{"formula": "gaseous Zr(CF3)(OMe)3", "case": "name: trimethoxo(trifluoromethyl)zirconium", "xc": "PBE0-D3(BJ)//ωB97X-D3(BJ)", "remark": "not checked against measurements", "ionisation energy (vertical) [eV]": 9.53, "ionization energy (adiabatic, cation rearranged) [eV]": 8.67, "electron affinity (adiabatic) [eV]": 0.26, "anion VDE [eV]": 1.35}
{"formula": "Al", "sg": "Fm-3m", "case": "cleavage through a sheet of Mg on Al sites in the (111) plane, 3.63 Mg per nm² or 1 per 4 primitive cells of the plane, neutral cell, cut between atomic planes 2.30 Å apart", "xc": "r2SCAN meta-GGA", "unrelaxed E_sep (opening δ = 0.25 Å) [J/m2]": 0.147, "unrelaxed E_sep (opening δ = 0.45 Å) [J/m2]": 0.378, "unrelaxed E_sep (opening δ = 0.49 Å) [J/m2]": 0.428, "unrelaxed E_sep (opening δ = 0.65 Å) [J/m2]": 0.624, "unrelaxed E_sep (opening δ = 0.9 Å) [J/m2]": 0.893, "unrelaxed E_sep (opening δ = 1.4 Å) [J/m2]": 1.270}
{"formula": "wurtzite aluminum nitride", "case": "migration of the As interstitial, path: the lowest for long-range travel, charge -1", "xc": "r2SCAN meta-GGA", "remark": "a rival form or path lies close; not checked against measurements", "lowest principal value of the elastic dipole difference, saddle point minus orientation-averaged ground state (positive = expansive) [eV]": -4.9, "middle principal value of the elastic dipole difference between the transition state and the orientational average of the ground state, positive for expansion [eV]": -3.5, "maximum eigenvalue of the elastic dipole difference P_saddle − ⟨Pgs⟩, with ⟨ ⟩ the average over orientations (positive = expansive) [eV]": 12.8}
{"formula": "the reaction CH3N(CH2)CH2* + O* → CH3N(CH)CH2* + OH* on Mo(110)", "xc": "optB88-vdW//rev-vdW-DF2", "remark": "the same calculation in rev-vdW-DF2 missed its lab check", "activation barrier from reactants adsorbed at infinite separation [eV]": 1.40}
{"formula": "amorphous oxide of In and Ga in the atomic ratio 3:1", "case": "Ga atom (bonded to 4 O; 3.24 Å from the defect) at an O vacancy holding one H (charge +1; as H on metal; the missing O was bonded to 1 In and 2 Ga; nearest metals Ga at 1.8 Å, Ga at 2.2 Å, In at 2.3 Å, In at 3.2 Å and Ga at 3.2 Å)", "xc": "HSE06 on r2SCAN geometries", "remark": "such values missed their lab check; a learned potential made the glass", "quadrupole interaction constant C_Q of the ⁷¹Ga nucleus [MHz]": 21.0}
{"formula": "gaseous Si(OMe)3(OtBu)", "case": "name: (tert-butoxy)trimethoxysilane", "xc": "binary-encounter-Bethe (BEB) theory on Hartree-Fock orbitals with an ωB97M-V threshold", "remark": "not checked against measurements", "peak electron-impact TICS [Å²]": 26.3, "electron energy at the ionization cross section maximum [eV]": 84}
{"formula": "gaseous MoF2Cl2", "case": "name: dichlorodifluoromolybdenum", "xc": "binary-encounter-Bethe (BEB) theory on Hartree-Fock orbitals with an ωB97M-V threshold", "remark": "not checked against measurements; Hartree-Fock's electronic state may differ from DFT's", "total ionisation cross section σ_ion for 10 eV electrons [Å²]": 0.0534, "total ionisation cross section σ_ion for 12 eV electrons [Å²]": 0.291, "total ionisation cross section σ_ion for 15 eV electrons [Å²]": 0.925, "total ionisation cross section σ_ion for 20 eV electrons [Å²]": 3.11, "total ionisation cross section σ_ion for 30 eV electrons [Å²]": 6.78, "total ionisation cross section σ_ion for 50 eV electrons [Å²]": 10.1}
{"formula": "solid Ti2(OiPr)4Cl4", "case": "molecular crystal in the P21/c structure, primitive cell of 2 formula units", "xc": "r2SCAN-D4//rev-vdW-DF2", "remark": "the same calculation in rev-vdW-DF2 missed its lab check on differences between like compounds; melting and decomposition are ignored; this method overstates metal-organics' vapor pressures, on average over tenfold; a very soft mode may overstate the entropy and pressure", "log10 VP (Pa, -25 °C)": -0.8, "log10 VP (Pa, 25 °C)": 2.6, "log10 VP (Pa, 75 °C)": 5.1, "temperature for a sublimation pressure of 1 Torr [K]": 290}
{"formula": "Si0.5Ge0.5(100), with OH on each dimer's Si and H on its Ge, on alternate sides of the row", "case": "reaction OH* + aniline → NHPh* + H2O, cell footprint 1.22 nm², gas pressure set to 10 Pa", "xc": "transition-state theory on HSE06-D3(BJ)//r2SCAN+rVV10", "remark": "not checked against measurements; one random arrangement of the alloy; with estimated vibrations", "Ea for desorption of the gaseous product (Arrhenius, 250 °C) [eV]": 0.55, "base-10 logarithm of the product desorption rate constant in s⁻¹ at 250 °C": 11.1}
{"formula": "the aqueous cleavage of the Hf-O bond of Hf(OH)3-OHf(OH)3 (a cluster model of HfO2) by HF2⁻", "case": "2 further explicit waters, etchant at 1 mol/L, a path on which the metal first binds the new group", "xc": "LC-ωPBE-D3(BJ)/SMD//B3LYP-D4", "remark": "this method missed its lab check; includes the metal's uptake of water; the metal may hold too few waters; forms with a further bridge, which can be much lower, were left out", "Gibbs free energy at 25 °C of the 3rd intermediate (bond uncleaved, newly coordinated non-aqua ligand on the metal) minus that of the isolated reactants [kJ/mol]": -170.8, "Gibbs free energy of the fourth transition state (Hf-O bond cleavage) relative to the separated reactants at 25 °C [kJ/mol]": -106.5, "Gibbs free energy of the product complex relative to the separated reactants at 25 °C [kJ/mol]": -122.5}
{"formula": "gaseous BMe(OH)", "case": "name: hydroxo(methyl)boron", "xc": "ωB97M-V without VV10//ωB97X-D3(BJ)", "remark": "not checked against measurements", "static isotropic electronic polarizability α_iso [Å3]": 5.81}
{"formula": "a-SiO2 functionalized with OH at 4.1 groups/nm²", "case": "N atom (in C3H10N, which has no bond to the surface; bonded to H and 3 C; donating an H bond to O) of reacted NMe3 (turned into C3H10N (with H from the slab, with no bond to the surface)), areal coverage of 0.69 per square nanometer", "xc": "PBEsol ΔSCF on r2SCAN+rVV10 geometries", "remark": "its lab check passed, but had no case like this; one small patch, and a learned potential made the glass; the surface is metastable, as it has a lower form; other products may be lower", "N 1s BE (vs. E_vac of the adsorbate-free surface, one-point calibration to experiment) [eV]": 407.48}
{"formula": "monoclinic hafnium oxide", "case": "interstitial Ru (Ru_i), net charge +2, total spin 1, approximate point group Ci", "xc": "DD-PBE0 on HSE06 geometries", "remark": "the ground state is unsure", "combined contribution of all hafnium atoms to the net spin magnetisation [electrons]": -0.01, "combined contribution of all oxygen atoms to the net spin magnetisation [electrons]": 0.38, "combined contribution of all ruthenium atoms to the net spin magnetisation [electrons]": 1.63}
{"formula": "[Co(NH3)(H2O)5]³⁺ complex in water", "case": "singlet octahedral complex", "xc": "ωB97M-V/SMD//B3LYP-D4 with 12 explicit outer waters", "intrinsic atomic orbital charge summed over the explicit outer waters [e]": 0.88}
{"formula": "superlattice of alternating (001) layers of perovskite SrTiO3 and CaTiO3", "case": "1 and 1 cation planes in turn, stress-free, space group Pmc21", "xc": "DFT (PBEsol)", "remark": "not checked against measurements", "softest optical mode frequency at Γ (40 atoms per cell, LO-TO splitting not included) [cm⁻¹]": 66, "Gamma-point frequency of the top optical branch (40-atom cell, nonanalytic term omitted) [cm⁻¹]": 811}
{"formula": "gas-phase dissociation Ge(NMe2) → Ge + NMe2", "xc": "r2SCAN-D4//ωB97X-D3(BJ)", "remark": "not checked against measurements; an atom's spin-orbit lowering may be too small", "bond dissociation energy at 0 K [eV]": 3.13}